Within r²SCAN+rVV10, TaTe4 [P4/mcc] is found to have a volume-normalized absorption cross section of a small nanosphere in water (400–700 nm) of 10 μm²/μm³ and a volume-normalized absorption cross section of a small nanosphere in water (700–1350 nm) of 3.9 μm²/μm³.
Within r2SCAN meta-GGA, monoclinic K5EuMo4O16 [P2/m, monoclinic] is found to have a computed band-gap energy of 0.74 eV.